| Formula | Space group | Case | Functional | Remark | Result |
|---|---|---|---|---|---|
| scheelite-type ZrGeO<sub>4</sub> | - | B substituting for Ge, 1 out of 8 | r²SCAN | - | total magnetization of the cell 1 μB; largest single-site spin moment (m<sub>max</sub>) 0.180 μB |
| Mg<sub>2</sub>SrN<sub>2</sub> | P4mm | Si substituting for N (site 2 of 2), 1 out of 16 | LAK | - | total magnetization of the cell 1 μB; largest single-site spin moment (m<sub>max</sub>) 0.187 μB |
| 2H-MoS<sub>2</sub> | - | Cu substituting for Mo, Cu doping level: 12.5% | rVV10 | doubtful | total magnetization of the cell 0.250 μB; largest single-site spin moment (m<sub>max</sub>) 0.056 μB |
| AgBF<sub>4</sub> | Cmcm | O substituting for F (site 1 of 2), 1 out of 24 | MN15-L | - | total magnetization of the cell 1 μB; largest single-site spin moment (m<sub>max</sub>) 0.358 μB |
| HNiOCl | Cm | Au substituting for Ni, 1 out of 9 | LDA+U | - | total magnetization of the cell 17 μB; largest single-site spin moment (m<sub>max</sub>) 1.680 μB |
| PdMg<sub>2</sub>O<sub>4</sub> | Imma | neutral vacancy on the Mg sublattice (4-fold site), 56-atom supercell | LDA | doubtful: the moment doesn't fit the electron count, so bands are partly filled on this k-mesh | total magnetization of the cell 1.705 μB; largest single-site spin moment (m<sub>max</sub>) 0.326 μB |
| Pd<sub>3</sub>YSe<sub>4</sub> | Pm-3n | neutral O interstitial defect, 32-atom supercell | r2SCAN+rVV10 | doubtful: the moment doesn't fit the electron count, so bands are partly filled on this k-mesh | total magnetization of the cell 0.606 μB; largest single-site spin moment (m<sub>max</sub>) 0.551 μB |
| ZrHf<sub>2</sub>SiC<sub>4</sub> | P3m1 | B substituting for Si, 1 out of 4 | r2SCAN+D3(BJ)-ATM | - | total magnetization of the cell 1 μB; largest single-site spin moment (m<sub>max</sub>) 0.350 μB |
| ilmenite NbLiO<sub>3</sub> | - | P substituting for O, 1 out of 24 | r²SCAN | - | total magnetization of the cell 1 μB; largest single-site spin moment (m<sub>max</sub>) 0.443 μB |
| AlGa<sub>7</sub>P<sub>8</sub> | Pm | neutral vacancy on the Ga sublattice (site 1 of 5), 32-atom supercell | LDA | doubtful: the moment doesn't fit the electron count, so bands are partly filled on this k-mesh | total magnetization of the cell 1.316 μB; largest single-site spin moment (m<sub>max</sub>) 0.162 μB |
| YVO4 | I41/amd | Ce substituting for Y, 1 in 6 | AM05+U+SOC | - | total magnetization of the cell 0.932 μB; largest single-site spin moment (m<sub>max</sub>) 0.888 μB; magnitude of the largest atomic orbital magnetic moment 0.863 μB |
| BeCu2I4 | I-42m | Zn substituting for Cu, 1 in 10 | PBEsol | - | total magnetization of the cell 0.998 μB; largest single-site spin moment (m<sub>max</sub>) 0.360 μB |